DFT results

| Compound | Space group | Case | Method | Remark | Result |
|---|---|---|---|---|---|
| zinc-blende SiGe | - | Zn substituting for Si, an ordered alloy, charge 0, spin 1, about C3v symmetry, nucleus: Ge with 4 Si at 2.40 to 2.41 Å, 3.91 Å from the atom with the most spin, mean of 6 alike | r²SCAN on HSE06 geometries | probably depends on the cell's size | net spin within the atom's Voronoi cell 0.026 electrons |
| the reaction CH2NH* → CH2N* + H* on Al-terminated NiAl(100) | - | - | rev-vdW-DF2 | this method missed its lab check | forward activation barrier from the adsorbed reactant 1.82 eV; transition-state energy relative to the gas-phase reactant -1.02 eV |
| protolytic elimination of HCl from Nb(CH3)3Cl2 + HI to form Nb(CH3)3ClI in the gas phase | - | - | PBE0-D3(BJ)//ωB97X-D3(BJ) | the same calculation in ωB97M-V missed its lab check on transition metals' reaction enthalpies | ΔH_rxn at 298 K 14.9 kJ/mol |
| wurtzite BeO | - | C substituting for Be, q = -2, C relaxed off-site to a vacancy–interstitial-like geometry, no electron–phonon scattering, defect density 1e20 cm⁻³ | PBEsol (partly with r²SCAN force constants) + T-matrix and Boltzmann transport | the same calculation in r2SCAN missed its lab check on dopants that give free carriers; the defect's scattering is probably a little low | in-plane (⊥ c) lattice thermal conductivity at 300 K 125 W m-1 K-1; c-axis lattice thermal conductivity κL at 300 K 131 W m-1 K-1 |
| cyclo[C(CC)CCHCHCH] adsorbed on Al/Ru-terminated RuAl(110) | - | - | optB88-vdW//rev-vdW-DF2 | the same calculation in rev-vdW-DF2 missed its lab check | formation energy relative to CH4(g) and H2(g) 8.18 eV |
| amorphous In2O3 | - | In atom (bonded to 5 O; 2.74 Å from the defect) at interstitial H (charge -1; as a hydroxyl; nearest metals In at 2.6 Å, In at 2.7 Å, In at 2.9 Å, In at 3.2 Å and In at 3.2 Å) | DFT-r2SCAN | not checked against measurements; a learned potential made the glass; metals trap two of the electrons, and in HSE06 such forms are almost never as stable as charge +1; includes a lasting rearrangement of the glass; without the cell's charged background, about 0.2 eV higher per unit of positive charge; with the core hole its sign may differ | initial-state chemical shift of the In 1s binding energy from its mean in the defect-free film 0.05 eV; In 1s binding energy shift without final-state effects, relative to the same atom in the absence of the defect -0.29 eV |
| reconstructed clean m-HfO2(001) surface, subsequently with O exchanged for 2 F (8.5 per nm²) | - | recoil ejection of F from the surface, F bonded to 3 Hf atoms of the slab and 2.54 Å lower than the highest atom, initial velocity along the outward normal, 1.06 nm² supercell, T = 0 K | HSE06 on r²SCAN geometries | not checked against measurements | energy to remove a neutral F atom to infinity without relaxation 7.17 eV |
| NbC | Fm-3m | Ag diffusion via vacancies, on the C sublattice, in a pair with one C vacancy | optB86b-vdW on r²SCAN geometries | not checked against measurements | solute–vacancy binding energy (positive = attractive) 0.01 eV |
| zincite (ZnO) | - | Br_i migration, path: the lowest for long-range travel, charge -1 | DFT-r2SCAN | not checked against measurements | migration energy 0.81 eV |
| nonpolar orthorhombic Pbcn polymorph of HfO2 at an Sc cation fraction of 6.25% and a compensating O-vacancy site fraction of 1.56% | - | in-plane lattice fixed to the polar phase's (001) plane at -1% biaxial strain, most stable orientation of this phase, one Hf30Sc2O63 special quasirandom structure | r²SCAN+rVV10 | - | volume per cation 36.17 Å³; mean biaxial stress (tension positive) 0.4 GPa |
| amorphous indium gallium oxide with an atomic In:Ga ratio of 1:5 | - | O atom (neighbours Ga at 1.77 Å (which has 4 O), Ga at 1.80 Å (4 O); 2.2 Å from the defect) at an O vacancy (charge +2; the missing O was bonded to 1 In and 2 Ga; nearest metals Ga at 2.0 Å, In at 2.4 Å, Ga at 2.5 Å, Ga at 3.4 Å and Ga at 3.7 Å) | r²SCAN with a full core hole | such values missed their lab check; a learned potential made the glass; the structure isn't a minimum in HSE06; includes a lasting rearrangement of the glass | O K-edge onset energy relative to that of the same atom in the defect-free cell -1.63 eV; O K-edge XAS spectral centroid relative to that of the same atom in the absence of the defect -0.56 eV |
| pre-reaction complex of the gas-phase ligand exchange WO(CH3)3Cl + Al(CH3)3 → WO(CH3)4 + Al(CH3)2Cl | - | spin singlet | ωB97X-D3(BJ) | - | entropy relative to the separated reactants at 298 K and 1 bar -192.6 J/(mol K); O–Al distance for the extra bond between the two reactants 2.00 Å; O-Al MBO (additional reactant–reactant bond) 0.45; Hirshfeld partial charge summed over the first reactant's atoms 0.26 e |
| amorphous SiO2 surface carrying 4.1 × 10¹⁴ OH/cm² | - | band of the symmetric C-H stretch of CH2 bonded to C and N (2 modes per cell) at the reacting site before the step O-H* + (O)2Hf(NEtMe)2* → (O)3Hf(NEtMe)* + HNEtMe (earlier: Hf(NEtMe)4 binds at O-H and loses NEtMe as HNEtMe, then the grafted group loses NEtMe as HNEtMe to another O-H), lateral cell size 1.5 nm² | r²SCAN+rVV10 | not checked against measurements; one small patch, and a learned potential made the glass | per-cell infrared absorption intensity for light polarized normal to the surface 50 km/mol |
| OsAl | Pm-3m | free-standing (110) slab, 0.42 nm thick,, 2-layer slab at 300 K, current in the [1-10] direction | PBEsol on rescaled r²SCAN geometries | not checked against measurements | conductance per unit width in the ballistic limit 7.09 G₀/nm; area-specific ballistic conductance G_bal/A 1.30 ×10¹⁵ S/m²; bulk-normalized ballistic conductance per area 0.947; conductivity relative to bulk at the same constant relaxation time 0.528 |
| N vacancy near the Si3N4/polar-Al0.25Ga0.75N interfaces | - | 3.9 Å from interface 1 toward the Al0.25Ga0.75N bulk, metal-polar (0001) Al0.25Ga0.75N/Si3N4 boundary, bonds to 4 Ga | DFT-HSE06 | one site in one model | total spin magnetisation in charge state -1 0.00 μ_B; nearest Ga–Ga spacing across the vacancy for q = -1 2.64 Å |
| Al7BN8 | Cm | Pb substituting for Al, ordered compound, not a random alloy, Wyckoff site 4b, 4 × N at d_avg = 1.90 Å | DFT-HSE06 | spin-orbit coupling matters here, and is left out; a charge may not be stable; the carriers may be the host's own; the host's gap may be too narrow; this method missed its lab check | (−/3−) defect level above the top of the valence band 4.96 eV; (−/3−) defect level below the bottom of the conduction band 0.09 eV |
| theta-Al2O3 | C2/m | Hf on Al's site next to interstitial H, charge -1, spin 1/2, on the Al site with 6 O at a mean 1.93 Å, about Cs symmetry, nucleus: H with 2 Al at 1.77 Å and 1 Hf at 1.96 Å, part of the defect, 1.96 Å from the atom with the most spin | PBEsol on HSE06 geometries | - | isotropic ¹H HFCC a_iso -14.5 MHz; ¹H dipolar hyperfine coupling T (A∥ = a_iso + 2T) 6.79 MHz; net spin within the atom's Voronoi cell 0.097 electrons |
| monoclinic ZrO2 | P21/c | Mg on Zr's site next to Sc on Zr's site, in its lowest form at each charge | DD-r²SCAN | the pair may not be bound; its two charges lie on unlike sites or axes; not checked against measurements | (−/3−) defect level above the top of the valence band 1.96 eV; pressure coefficient of ε(-1/-3) − EV 11 meV/GPa; pressure coefficient of the (-1/-3) transition level relative to the conduction band, as depth below the CBM -9 meV/GPa |
| decomposition of adsorbed cyclic CCHCH2CHCHCHCHCH into adsorbed cyclic CCCH2CHCHCHCHCH plus adsorbed H on θ-CuAl2(101) with Al/Cu termination | - | - | optB88-vdW//rev-vdW-DF2 | the same calculation in rev-vdW-DF2 missed its lab check | forward activation barrier from the adsorbed reactant 1.16 eV |
| CH3CCHCCH* on Al-terminated Ni2Al3(10-11) | - | - | rev-vdW-DF2 | - | adsorbate net charge from Bader charge analysis -3.47 e; ΔΦ upon adsorption (1 adsorbate per 1.21 nm²) 0.04 eV; highest harmonic vibrational frequency of the adsorbate 2961 cm^-1 |
| amorphous gallium zinc oxide with an atomic Ga:Zn ratio of 1:2 | - | O atom (neighbours Ga at 1.82 Å (which has 3 O), Zn at 1.92 Å (4 O), Zn at 1.96 Å (4 O); 3.38 Å from the defect) at an O vacancy holding one H (charge 0; as H on metal; the missing O was bonded to 1 Ga and 2 Zn; nearest metals Zn at 1.7 Å, Ga at 1.9 Å, Zn at 2.3 Å, Zn at 3.2 Å and Zn at 3.4 Å) | LAK on r²SCAN geometries | a learned potential made the glass; it may ionize in a larger cell; this form is never the stable one in HSE06 | s contribution to the local spin moment in the PAW sphere 0.006 electrons; np↑ − np↓ within the atomic PAW sphere 0.066 electrons |
| the reaction Ir(C2H4)2(acac)* → Ir(CH3C(O)CC(CH3)O)(C2H4)2* + H* on Ir(211) precovered with 7.7 NH per nm² | - | 1.82 nm² cell, acac: acetylacetonate | RPBE//rev-vdW-DF2 | the barrier may be far too high, as the path may not begin at the reactant's lowest pose; it binds differently on the clean surface | coverage-induced shift of the transition-state energy from its clean-surface value, both relative to the gas phase 3.52 eV |
| clean Au(111) | - | reaction SiH4 → SiH3* + H* (dissociative adsorption), 1.16 nm² slab cell | transition-state theory on rev-vdW-DF2//r²SCAN+rVV10 | r2SCAN+rVV10 missed its lab check on barriers | log10 of the gas-surface reaction rate in s⁻¹ per free site at a reactant gas pressure of 1 Torr and 100 °C -0.5; log10 of the gas-surface reaction rate in s⁻¹ per free site at a reactant gas pressure of 1 Torr and 200 °C 0.3; log10 of the gas-surface reaction rate in s⁻¹ per free site at a reactant gas pressure of 1 Torr and 300 °C 0.8; log10 of the gas-surface reaction rate in s⁻¹ per free site at a reactant gas pressure of 1 Torr and 400 °C 1.2; log₁₀ of the first-order rate constant for reaction from the adsorbed state, in s⁻¹, at 100 °C 5.5; log₁₀ of the first-order rate constant for reaction from the adsorbed state, in s⁻¹, at 200 °C 6.7 |
| CH3OH adsorbed on the Mo(110) surface precovered with 2.9 × 10^14 (CH3)3CN/cm² | - | simulation cell of 1.75 nm² in the surface plane | rev-vdW-DF2 | - | adsorbate net charge from Bader charge analysis -0.08 e; adsorption-induced work function change -0.18 eV; highest harmonic vibrational frequency of the adsorbate 3197 cm^-1 |
| alpha-quartz GeO2 | P3121 | Si on Ge's site next to Y on Ge's site, charge -1, C1 symmetry | PBEsol at r²SCAN's lattice | the structure may be metastable in r2SCAN | mean Si–O distance (defect Si to 3 O neighbours) 1.632 Å |
| unsupported ultrathin film of rutile-phase TiO2 (P42/mnm) consisting of 6 cation planes parallel to (110) | - | 2×1 cell, bare, 1 La on Ti sites and 1 F on O sites per 38 Å² cell, dopants in the second cation layer | r²SCAN+rVV10 | not checked against measurements; the k-mesh can miss a band edge | ionisation potential of the dopant-side surface 7.98 eV; IP (far surface) 7.54 eV; EEA at the dopant-side face 5.70 eV; surface electron affinity on the side of the slab furthest from the dopant atoms 5.26 eV; theoretical band-gap energy (counting any surface states) 2.28 eV |
| IrSi | Pnma | Os substituting for Ir | DFT-r2SCAN | - | q_Bader(Os) -0.97 e; μ(Os) 0 μ_B; defect relaxation volume -0.3 Å³; shortest Os-Si interatomic distance 2.44 Å; shortest Os-Ir interatomic distance 2.85 Å |
| 4H-SiC | P6_3mc | Ag interstitial defect, 4H polytype, charge 0, spin 1/2, about Cs symmetry, nucleus: Si with 4 C at 1.85 to 1.91 Å and 1 Si at 2.44 Å, 2.44 Å from the atom with the most spin | DD-PBE0 on HSE06 geometries | this charge is never the stable one; the isotropic part lacks core polarization | isotropic hyperfine interaction with the ²⁹Si nucleus -25.0 MHz; anisotropic ²⁹Si hyperfine constant b (A∥ = a + 2b) -0.78 MHz |
| shorted ferroelectric capacitor with P4mm PbZr0.5Ti0.5O3(001) meeting the terminal Co plane of CoAl(001) at both interfaces | - | 16 cation planes thick, ending in (Zr,Ti)O2 below and PbO above, ordered alloy, CsCl-type CoAl strained to fit the film, abrupt single-domain model, polarized toward the top interface | spin-polarized r²SCAN+rVV10 on geometries relaxed without spin | the same calculation in HSE06 missed its lab check; sensitive to spin | electron Schottky barrier height with polarization pointing away from the interface 1.12 eV; electron barrier height for polarization directed toward the interface 0.50 eV; hole barrier height for polarization directed away from the interface 1.70 eV; φBp at the interface where P points from the film into the electrode 2.32 eV |
| unsupported ultrathin film of rutile-phase TiO2 (P42/mnm) consisting of 6 cation planes parallel to (110) | - | 2×1 cell, bare, 2 Nd on Ti sites and 1 O vacancy per 38 Å² cell, dopants in the outermost cation layer | one-shot HSE06 on r²SCAN+rVV10 orbitals and geometries | not checked against measurements | solution energy (taking up hexagonal Nd2O3 and giving off rutile TiO2) 0.263 eV per Nd |
| Ru | P6_3/mmc | ordered alloy with osmium at a site fraction x = 1/16 on the ruthenium sublattice, cell formula Ru15Os, SG P-6m2, charge 0 | DFT-PBEsol | - | mean lattice parameter ⟨a⟩ (host-cell basis) 2.693 Å; mean cell parameter c, normalised to the host cell 4.254 Å |
| amorphous indium zinc oxide with an atomic In:Zn ratio of 1:2 | - | O atom (bonded to 1 In and 3 Zn at 1.96 to 2.23 Å) (the lower in coupling of 2 such), pristine, quenched model 4 | HSE06 on r²SCAN geometries | such values missed their lab check; a learned potential made the glass; the sign means little, as η is near 1 | ¹⁷O NMR quadrupolar coupling parameter C_Q 2.33 MHz |